Ba2AcMoO6 (P21/c) by DFT-HSE06 → theoretical E_g^dir 1.38 eV